Calculations on TS3 for Si–Ge cleavage by HF in the SiGe cluster model SiH₂(OH)-GeH₃ in aqueous solution (3 further explicit waters, etchant at 1 mol/L, associative path; at this point: 2 H transfers) with ωB97M-V/SMD//B3LYP-D4 yield a net atomic charge of the silicon centre from intrinsic atomic orbitals of 1.42 e and a leaving Ge atom charge (IAO) of -0.14 e.

With DFT (r2SCAN), we obtain for a Ga atom (bonded to 4 O; 3.82 Å from the defect) at an O vacancy holding one H (charge +1; as H on metal; the missing O was bonded to 1 In and 3 Zn; nearest metals Zn at 1.9 Å, Zn at 1.9 Å, Zn at 2.3 Å, In at 2.4 Å and Ga at 3.6 Å) in amorphous InGaZnO₄ cooled from the melt at 270 K/ps (remark: such values missed their lab check; a learned potential made the glass) a ⁷¹Ga QCC (C_Q) of 13.4 MHz and an asymmetry ηQ of the quadrupole coupling tensor of 0.41.

Calculations on an isolated pair of neutral Sc and Pb atoms (lowest electronic state found, relative to the separate atoms) with scalar-relativistic PBE0 (remark: not checked against measurements) yield an E_int at R = 0.3 Å of 9722.2 eV, an E_int at R = 0.35 Å of 6528.7 eV, an E_int at R = 0.4 Å of 4491.3 eV, an E_int at R = 0.45 Å of 3180.1 eV, an E_int at R = 0.5 Å of 2320.6 eV and an E_int at R = 0.6 Å of 1310.2 eV.

Calculations on WCl5 adsorbed on a full inhibitor layer of (dimethylamino)trimethylsilane (bound by SiMe3(NMe2) → SiC5H14N* + ½ H2; 2.0 per nm²) on bare (110) face of tungsten (10 Pa gas pressure, 1.48 nm² cell) with transition-state theory on r2SCAN+rVV10 (remark: not checked against measurements; the inhibitors move aside, over an unknown barrier; with estimated vibrations) yield a log10 θeq of the intact molecule at 400 °C, neglecting reactions of 0.0.

With transition-state theory on rev-vdW-DF2//r2SCAN+rVV10, we obtain for the reaction Hf(NEtMe)4 → C12H31HfN4* + H* (by C-H scission, on the surface's metal atoms; Hf(NEtMe)4 = tetrakis(ethylmethylamido)hafnium) on clean TiN(100) (10 Pa gas pressure, 1.16 nm² cell) (remark: this method missed its lab check on sticking probabilities; assumes that the H is carried off; crowded by its periodic images) a lg(r_net / s⁻¹) per site, competing pathways excluded, T = 150 °C of 0.8, a lg(r_net / s⁻¹) per site, competing pathways excluded, T = 250 °C of 3.0, a lg(r_net / s⁻¹) per site, competing pathways excluded, T = 350 °C of 2.0 and a lg(r_net / s⁻¹) per site, competing pathways excluded, T = 450 °C of 0.7.

With rev-vdW-DF2, we obtain for Al(CH₃)₃* on Al-precovered Ru(0001), 13.8 Al nm⁻² (simulation cell of 1.02 nm² in the surface plane) (remark: this method missed its lab check on clean surfaces; an adsorbed state may be short-lived; it binds differently on the clean surface) a change in adsorption energy relative to the clean surface (positive = weaker binding) of 1.30 eV.

Calculations on CH₃C_ads → CH₂C_ads + H_ads on silicon-terminated Mo₅Si₃(110) with r2SCAN+rVV10//rev-vdW-DF2 (remark: not checked against measurements) yield a ΔE_rxn (species adsorbed separately) of -0.02 eV.

With DLPNO-CCSD(T)/CBS//B3LYP-D4 plus ωB97M-V/SMD solvation, we obtain for [Si(OH)(BH₃)(SiH₃)₂]⁻ + CH₃C(O)OOH → [Si(OH)(BH₃)(SiH₃)(OSiH₃)]⁻ + CH₃COOH (in water) (un-ionized molecules at 1 M in pure water, without explicit solvation) (remark: checked against only a few measurements) a ΔG at 25 °C of -530.8 kJ/mol.

Calculations on a C atom (bonded to 3 H and N; one of 4 alike) of intact adsorbed SiMe2(NMe2)2 on hydroxylated monoclinic ZrO2(-111), with 4.5 bridging OH per nm² (coverage 0.75 per nm²) with HSE06 ΔSCF on r2SCAN+rVV10 geometries (remark: not checked against measurements; a bond of the surface opens) yield a C 1s CLS (ref.: C bonded to 3 H and 1 N in BDMADMS gas) of -0.55 eV.

With r2SCAN-D4/SMD//B3LYP-D4, we obtain for the aqueous cleavage of the Ge-S bond of Ge(OH)3-SGeH3 (a cluster model of sulfur-passivated germanium) by H3PO4 (3 further explicit waters, etchant at 1 mol/L, an alternative to the lowest path found, associative path) (remark: this method missed its lab check) a Δ‡G at 25 °C (greatest increase from the reactants or any preceding local minimum) of 71.3 kJ/mol.

With HSE06-D3//r2SCAN+rVV10, we obtain for Si(nPr)Cl3 adsorbed on amorphous Al2O3 with 7.2 OH per nm² (coverage 0.90 per nm², intact) (remark: not checked against measurements; one small patch, and a learned potential made the glass; the surface is metastable, as it has a lower form; at best metastable, as a reacted form is lower in r2SCAN+rVV10; a bond of the surface opens) an electronic adsorption energy ΔE_ads, exothermic negative of -1.09 eV.

Calculations on a free-standing (001) film of 6 cation layers cut from polar orthorhombic (Pca21) HfO2 (polar axis c, at -3% biaxial strain, bare, faces named by its polarization as cut) with r2SCAN+rVV10 (remark: not checked against measurements; the film left that phase as it relaxed, and what it became depends on the search) yield a surface excess energy per unit area, averaged over both sides and referenced to the equally strained crystal of 1.873 J/m^2, a total energy referenced to the zero-strain bulk monoclinic phase (space group P21/c) of 626.2 meV per cation and an E_vac(P+ face) − E_vac(P− face) of -0.01 eV.